DFT results

Bi₃Ba₄SbO₁₀ in P1, #1
functional: DFT (PBEsol)
formation enthalpy: -2.02 eV atom⁻¹